binary-encounter-Bethe (BEB) theory on Hartree-Fock orbitals with an ωB97M-V threshold predicts that gaseous GaFI (name: fluoroiodogallium) (remark: not checked against measurements) has a Maxwellian electron-impact ionization rate coefficient at T$_{e}$ = 2 eV of 3.6e-16 m³/s, a Maxwellian electron-impact ionization rate coefficient at T$_{e}$ = 3 eV of 2.7e-15 m³/s, a Maxwellian electron-impact ionization rate coefficient at T$_{e}$ = 5 eV of 1.5e-14 m³/s and a Maxwellian electron-impact ionization rate coefficient at T$_{e}$ = 10 eV of 7e-14 m³/s.
binary-encounter-Bethe (BEB) theory on Hartree-Fock orbitals with an ωB97M-V threshold predicts that gaseous WCl5(NHMe2) (name: pentachloro(dimethylamine)tungsten) (remark: not checked against measurements; its ionization threshold is unsure; Hartree-Fock's electronic state may differ from DFT's) has a Maxwellian electron-impact ionization rate coefficient at T$_{e}$ = 2 eV of 4.4e-16 m³/s, a Maxwellian electron-impact ionization rate coefficient at T$_{e}$ = 3 eV of 4.1e-15 m³/s, a Maxwellian electron-impact ionization rate coefficient at T$_{e}$ = 5 eV of 3e-14 m³/s and a Maxwellian electron-impact ionization rate coefficient at T$_{e}$ = 10 eV of 1.7e-13 m³/s.
binary-encounter-Bethe (BEB) theory on Hartree-Fock orbitals with an ωB97M-V threshold gives gaseous LaFCl2 (name: dichlorofluorolanthanum) (remark: not checked against measurements; Hartree-Fock's electronic state may differ from DFT's) a Maxwellian electron-impact ionization rate coefficient at T$_{e}$ = 2 eV of 2.1e-16 m³/s, a Maxwellian electron-impact ionization rate coefficient at T$_{e}$ = 3 eV of 2.1e-15 m³/s, a Maxwellian electron-impact ionization rate coefficient at T$_{e}$ = 5 eV of 1.5e-14 m³/s and a Maxwellian electron-impact ionization rate coefficient at T$_{e}$ = 10 eV of 8e-14 m³/s.
binary-encounter-Bethe (BEB) theory on Hartree-Fock orbitals with an ωB97M-V threshold predicts that gaseous VO(OMe)2 (name: dimethoxooxovanadium) (remark: not checked against measurements; its ionization threshold is unsure; Hartree-Fock's electronic state may differ from DFT's) has a Maxwellian electron-impact ionization rate coefficient at T$_{e}$ = 2 eV of 2.7e-16 m³/s, a Maxwellian electron-impact ionization rate coefficient at T$_{e}$ = 3 eV of 2e-15 m³/s, a Maxwellian electron-impact ionization rate coefficient at T$_{e}$ = 5 eV of 1.4e-14 m³/s and a Maxwellian electron-impact ionization rate coefficient at T$_{e}$ = 10 eV of 7.7e-14 m³/s.
binary-encounter-Bethe (BEB) theory on Hartree-Fock orbitals with an ωB97M-V threshold gives gaseous Zn(EtCp)2 (name: bis(ethylcyclopentadienyl)zinc) (remark: not checked against measurements) a Maxwellian electron-impact ionization rate coefficient at T$_{e}$ = 2 eV of 1.7e-15 m³/s, a Maxwellian electron-impact ionization rate coefficient at T$_{e}$ = 3 eV of 9.9e-15 m³/s, a Maxwellian electron-impact ionization rate coefficient at T$_{e}$ = 5 eV of 5.2e-14 m³/s and a Maxwellian electron-impact ionization rate coefficient at T$_{e}$ = 10 eV of 2.5e-13 m³/s.
binary-encounter-Bethe (BEB) theory on Hartree-Fock orbitals with an ωB97M-V threshold predicts that gaseous CaMe (name: methylcalcium) (remark: not checked against measurements) has a Maxwellian electron-impact ionization rate coefficient at T$_{e}$ = 2 eV of 3.9e-15 m³/s, a Maxwellian electron-impact ionization rate coefficient at T$_{e}$ = 3 eV of 1.3e-14 m³/s, a Maxwellian electron-impact ionization rate coefficient at T$_{e}$ = 5 eV of 4.1e-14 m³/s and a Maxwellian electron-impact ionization rate coefficient at T$_{e}$ = 10 eV of 1.1e-13 m³/s.
binary-encounter-Bethe (BEB) theory on Hartree-Fock orbitals with an ωB97M-V threshold predicts that gaseous RuH2Cl2 (name: dichlorodihydridoruthenium) (remark: not checked against measurements; Hartree-Fock's electronic state may differ from DFT's) has a Maxwellian electron-impact ionization rate coefficient at T$_{e}$ = 2 eV of 2e-16 m³/s, a Maxwellian electron-impact ionization rate coefficient at T$_{e}$ = 3 eV of 1.9e-15 m³/s, a Maxwellian electron-impact ionization rate coefficient at T$_{e}$ = 5 eV of 1.4e-14 m³/s and a Maxwellian electron-impact ionization rate coefficient at T$_{e}$ = 10 eV of 7.8e-14 m³/s.
binary-encounter-Bethe (BEB) theory on Hartree-Fock orbitals with an ωB97M-V threshold predicts that gaseous Zr(NH2)3 (name: triamidozirconium) (remark: not checked against measurements; Hartree-Fock's electronic state may differ from DFT's) has a Maxwellian electron-impact ionization rate coefficient at T$_{e}$ = 2 eV of 1.5e-15 m³/s, a Maxwellian electron-impact ionization rate coefficient at T$_{e}$ = 3 eV of 6.5e-15 m³/s, a Maxwellian electron-impact ionization rate coefficient at T$_{e}$ = 5 eV of 2.7e-14 m³/s and a Maxwellian electron-impact ionization rate coefficient at T$_{e}$ = 10 eV of 1.1e-13 m³/s.
binary-encounter-Bethe (BEB) theory on Hartree-Fock orbitals with an ωB97M-V threshold predicts that gaseous BCl(NMe3) (name: chloro(trimethylamine)boron) (remark: not checked against measurements) has a Maxwellian electron-impact ionization rate coefficient at T$_{e}$ = 2 eV of 1.3e-15 m³/s, a Maxwellian electron-impact ionization rate coefficient at T$_{e}$ = 3 eV of 6.1e-15 m³/s, a Maxwellian electron-impact ionization rate coefficient at T$_{e}$ = 5 eV of 2.8e-14 m³/s and a Maxwellian electron-impact ionization rate coefficient at T$_{e}$ = 10 eV of 1.2e-13 m³/s.
binary-encounter-Bethe (BEB) theory on Hartree-Fock orbitals with an ωB97M-V threshold gives gaseous Ru(allyl)2 (name: bis(allyl)ruthenium) (remark: not checked against measurements; Hartree-Fock's electronic state may differ from DFT's; a ground state's spin is unsure) a Maxwellian electron-impact ionization rate coefficient at T$_{e}$ = 2 eV of 1.4e-15 m³/s, a Maxwellian electron-impact ionization rate coefficient at T$_{e}$ = 3 eV of 7.5e-15 m³/s, a Maxwellian electron-impact ionization rate coefficient at T$_{e}$ = 5 eV of 3.8e-14 m³/s and a Maxwellian electron-impact ionization rate coefficient at T$_{e}$ = 10 eV of 1.7e-13 m³/s.
binary-encounter-Bethe (BEB) theory on Hartree-Fock orbitals with an ωB97M-V threshold gives gaseous RuI(CO)3 (name: tricarbonyliodoruthenium) (remark: not checked against measurements; Hartree-Fock's electronic state may differ from DFT's) a Maxwellian electron-impact ionization rate coefficient at T$_{e}$ = 2 eV of 1e-15 m³/s, a Maxwellian electron-impact ionization rate coefficient at T$_{e}$ = 3 eV of 6.2e-15 m³/s, a Maxwellian electron-impact ionization rate coefficient at T$_{e}$ = 5 eV of 3.1e-14 m³/s and a Maxwellian electron-impact ionization rate coefficient at T$_{e}$ = 10 eV of 1.4e-13 m³/s.
binary-encounter-Bethe (BEB) theory on Hartree-Fock orbitals with an ωB97M-V threshold predicts that gaseous TiCl2(NEt2) (name: dichloro(diethylamido)titanium) (remark: not checked against measurements; Hartree-Fock's electronic state may differ from DFT's) has a Maxwellian electron-impact ionization rate coefficient at T$_{e}$ = 2 eV of 4.5e-16 m³/s, a Maxwellian electron-impact ionization rate coefficient at T$_{e}$ = 3 eV of 3.7e-15 m³/s, a Maxwellian electron-impact ionization rate coefficient at T$_{e}$ = 5 eV of 2.5e-14 m³/s and a Maxwellian electron-impact ionization rate coefficient at T$_{e}$ = 10 eV of 1.4e-13 m³/s.